Within r2SCAN, YScCu2O2Te2 (P4mm) is found to have an E_form of -1.93 eV atom⁻¹.

Hf2ZrS4Se2 (Cm, #8) was studied in rVV10, where its E_form equals -1.56 eV atom⁻¹.